DFT results

rhombohedral VTiZr2C4 [R3m, no. 160], W-on-vanadium substitution, sublattice concentration 1/4 | rev-vdW-DF2 | density of states within about 0.4 eV of the Fermi energy 0.287 states/eV per atom